Simulation summary

Compound	Symmetry	System	Theory	Remark	Result
amorphous HfSiO4	-	reaction Hf-O + H2S → Hf-SH + H-O of one molecule with one Hf-O bond, at one 2.09 Å bond picked for a low transition state, with the attacked Hf bonded to 6 O, and the leaving O to 3 Hf at angles of 97° and 151° to the bond	transition-state theory on r²SCAN+rVV10	not checked against measurements; a learned potential made the glass; other bonds change too; the attacked bond doesn't fully break; no tunnelling or back reaction	log10 of the prefactor in s⁻¹ (including the zero-point term, 25 °C) 14.1; log10 of the prefactor in s⁻¹ (including the zero-point term, 400 °C) 13.6; log10 of the prefactor in s⁻¹ (including the zero-point term, 900 °C) 13.5
HfAl2O5 glass	-	one Ar atom, at one cell's bottleneck, in a ring of 4 Al, 1 Hf and 5 O atoms, centred 0.97 Å from the nearest atom of the undisturbed glass, closest contact Ar to Al 2.41 Å, at the transition state	r²SCAN+rVV10	a learned potential made the glass; bonds of the glass change; a lower path may be missing	harmonic wavenumber of the guest with the glass held still (highest mode) 320 cm-1; harmonic wavenumber of the guest with the glass held still (2nd highest mode) 250 cm-1
CoSi2(111) (bare, Si-Co-Si termination)	-	Ga atom (in Cl2Ga; bonded to 2 Cl, and to Co and Si of the surface) of reacted GaCl3 (split into Cl2Ga (on Co and Si) and Cl (on Co and Si)), adsorption density 0.91 nm⁻²	PBEsol ΔSCF on r²SCAN+rVV10 geometries	its lab check passed, but had no case like this; its calibration, in a metal, may not carry over; other products may be lower	core-level Ga 2p3/2 binding energy (from the Fermi level, calibrated to one measured line) 1117.19 eV
the reaction cod* + O* → cyclo[CH2CH2CHCHCH2CHCHCH]* + OH* on Rh(100)	-	cod: 1,5-cyclooctadiene	RPBE//rev-vdW-DF2	not checked against measurements	reaction energy (each species adsorbed separately) -0.58 eV
freestanding (-111)-oriented monoclinic ZrO2 (P21/c) thin film with a thickness of 6 cation layers	-	with 2 H2O taken up on each face, doped with 1 Al for Zr and 1 interstitial H per 44 Å² cell, dopants in the second cation layer	one-shot HSE06 on r²SCAN+rVV10 orbitals and geometries	the same calculation in r2SCAN+rVV10 missed its lab check	segregation energy from the film's middle (negative if favorable) -0.064 eV per Al
β-Si3N4	P6_3/m, no. 176	niobium at the silicon position (Nb_Si), charge 0, spin 1/2, about Cs symmetry, nucleus: Nb with 5 N at 1.94 to 2.76 Å, part of the defect and with the most spin	r²SCAN on HSE06 geometries	-	net spin on the atom (in its Voronoi cell) 0.695 electrons
Mg in place of one Al atom 2.9 Å below the Al-terminated NiAl(100) surface	-	-	BEEF-vdW on rescaled rev-vdW-DF2 geometries	the same calculation in rev-vdW-DF2 missed its lab check on pure metals; the clean slab may be magnetic	substitution energy (Mg taken from solid Mg, Al returned to solid Al) 0.70 eV
the reaction WO(CH3)Cl3* + H* → WOCl3* + CH4* on W(110)	-	-	rev-vdW-DF2	this method puts whole depositions too far uphill	reaction energy (each species adsorbed separately) -0.25 eV